{"formula": "silicon", "sg": "#227", "case": "extrinsic SF on (111), repeated every 50 Å", "xc": "HSE06 on r2SCAN geometries", "remark": "a shift away from the gap comes only from the repetition", "calculated decrease in band gap [eV]": 0.022, "VBM shift relative to the perfect crystal [eV]": 0.052, "CBM shift relative to the perfect crystal [eV]": 0.030}
{"formula": "NH3 on the (321) surface of molybdenum", "xc": "detailed balance with unit sticking on r2SCAN+rVV10//rev-vdW-DF2", "remark": "the same calculation in rev-vdW-DF2 missed its lab check on binding energies", "common logarithm of the desorption rate coefficient k_des in s⁻¹ at 200 °C": 2.2, "common logarithm of the desorption rate coefficient k_des in s⁻¹ at 300 °C": 4.4, "common logarithm of the desorption rate coefficient k_des in s⁻¹ at 400 °C": 5.9}
{"formula": "a-SiO2 with OH coverage of 4.1 nm⁻²", "case": "C atom (in a molecule with no bond to the surface; bonded to 2 H and 2 C; one of 2 alike) of intact adsorbed (benzene)(1,3-cyclohexadiene)ruthenium, coverage 0.69 per nm²", "xc": "HSE06 ΔSCF on r2SCAN+rVV10 geometries", "remark": "not checked against measurements; one small patch, and a learned potential made the glass; the surface is metastable, as it has a lower form", "core-level C 1s binding-energy shift (relative to C bonded to 2 H and 2 C in gaseous Ru(C6H6)(chd)) [eV]": 0.00}
{"formula": "wurtzite GaN with 16.7% Sc on the cation sublattice", "case": "(0001) film at -2% biaxial strain, one quasi-random Ga40Sc8N48 cell, single domain", "xc": "r2SCAN+rVV10", "remark": "not checked against measurements", "piezoelectric coefficient e33 [C/m2]": 0.77, "piezoelectric coefficient e31 [C/m2]": -0.62, "piezoelectric coefficient e15 [C/m2]": -0.42, "e31,f [C/m2]": -0.89}
{"formula": "non-polar orthorhombic (Pbcn) HfO2 with Zr on 25% of the cation sites", "case": "stress-free, one quasi-random Hf24Zr8O64 cell", "xc": "GGA-PBEsol", "min(apc, bpc, cpc) [Å]": 4.924, "intermediate-length cell edge in the pseudocubic setting [Å]": 5.200, "longest pseudocubic lattice constant [Å]": 5.708}
{"formula": "wurtzite GaN", "sg": "P63mc", "case": "P on N's site next to interstitial F, charge 0, spin 1/2, about Cs symmetry, nucleus: Ga with 3 N at 1.91 to 1.93 Å and 1 P at 2.27 Å, 2.27 Å from the atom with the most spin", "xc": "HSE06", "remark": "this charge is never the stable one; the isotropic part lacks core polarization", "isotropic hyperfine parameter a(⁶⁹Ga) [MHz]": 110, "⁶⁹Ga anisotropic hyperfine parameter b (A∥ = a + 2b) [MHz]": 55.9}
{"formula": "unsupported 16-cation-layer (011) slab cleaved from ferroelectric o-ZrO2 (Pca21)", "case": "polar axis c, bare, faces named by its polarization as cut", "xc": "PBEsol on r2SCAN+rVV10 geometries", "remark": "not checked against measurements", "energy of the uncleaved crystal above the bulk monoclinic phase (space group P21/c) [meV per cation]": 52.3}
{"formula": "La–Ge co-doped polar o-phase ZrO2 (Pca2_1) with La on 6.25% and Ge on 3.12% of cation sites, compensated by vacancies on 1.56% of O sites", "case": "stress-free, one quasi-random Zr29La2GeO63 cell, single domain, axis 1 the long one and 3 along the polarization as counted from fluorite", "xc": "HSE06", "remark": "not checked against measurements; the polar phase is strongly distorted", "piezoelectric strain coefficient d33,f of a laterally clamped film, along c [pm/V]": -3.31}
{"formula": "F on O's site in amorphous In-Ga-Zn oxide (In:Ga:Zn = 1:4:1)", "case": "at an O site originally bonded to Ga at 1.85 Å, Ga at 1.90 Å, Ga at 2.13 Å, Zn at 2.20 Å, Fermi level at the conduction band minimum, against ½F2 and ½O2", "xc": "r²SCAN", "remark": "a learned potential made the glass; not checked against measurements; one site in one model; in a larger cell the conduction band may take its electrons", "energy of formation for charge state -1 [eV]": 1.04}
{"formula": "freestanding anatase (I41/amd) TiO2 (001) slab with 6 cation layers", "case": "2×2 cell, with 3 NH3 taken up on each face per 57 Å² cell", "xc": "LDA on r2SCAN+rVV10 geometries", "remark": "not checked against measurements", "surface energy (mean of both faces, relative to the crystal and free NH3 at 0 K) [J m⁻²]": 0.3, "energy of adsorption on the initially bare film, per NH3 (negative when energetically favoured) [eV]": -1.217}
{"formula": "a-InGaZnO4 (low density, 5.53 g/cc)", "case": "O atom (neighbours Ga at 1.84 Å (which has 4 O), In at 2.16 Å (6 O), Zn at 2.19 Å (5 O), In at 2.32 Å (6 O)), defect-free, quenched sample 2, 1 eV broadening, energy scale calibrated to ZnO's measured peak", "xc": "r2SCAN with half a core hole", "remark": "not checked against measurements; a learned potential made the glass", "O K-edge XANES peak height (absolute cross section, peak 1 of 2) [Mb]": 1.04, "cross section at the 2nd of 2 maxima in the O K-edge NEXAFS [Mb]": 1.20}
{"formula": "amorphous In-Zn oxide (In:Zn = 1:1)", "case": "O atom (bonded to 1 In and 3 Zn; to 2 In and 2 Zn without the defect; 3.06 Å from the defect) at an O vacancy holding one H (charge +1; as H on metal; the missing O was bonded to 1 In and 3 Zn; nearest metals Zn at 1.9 Å, Zn at 2.0 Å, Zn at 2.2 Å, In at 2.4 Å and Zn at 3.0 Å)", "xc": "r²SCAN", "remark": "such values missed their lab check; a learned potential made the glass", "¹⁷O quadrupolar coupling constant C_Q [MHz]": 1.96, "ηQ": 0.68}